With r2SCAN, we obtain for tetragonal intermetallic Rh₂MnIn [P4/mmm, #123] an interband ε2 (0.5 eV) of 36, an interband ε2 (0.75 eV) of 25, an interband ε2 (1 eV) of 21, an interband ε2 (1.25 eV) of 23, an interband ε2 (1.5 eV) of 22 and an interband ε2 (2 eV) of 17.

With r2SCAN, we obtain for chalcopyrite GaAs₀.₅P₀.₅ an electrons per atom (filled shells, Ga 4s) of 1.0, a band centre from the valence band top (filled shells, Ga 4s) of -7.11 eV, an electrons per atom (filled shells, Ga 4p) of 1.9, an electrons per atom (filled shells, As 4s) of 1.4, a band centre from the valence band top (filled shells, As 4s) of -10.91 eV and an electrons per atom (filled shells, As 4p) of 3.6.

With r2SCAN, we obtain for orthorhombic YIrSi₂ (yttrium iridium silicide) [Immm, #71] a plasma frequency of 3.36 eV, a rms Fermi velocity of 4.85 ×10⁵ m/s, a resistivity times mean free path of 22.9 ×10⁻¹⁶ Ω m², a lowest plasma frequency of 2.51 eV, a highest plasma frequency of 4.54 eV and a resistivity times mean free path along best axis of 12.6 ×10⁻¹⁶ Ω m².

Calculations on monoclinic CsAsS [C2/m, #12] with r2SCAN+rVV10 yield a calculated least direct gap of 0.76 eV.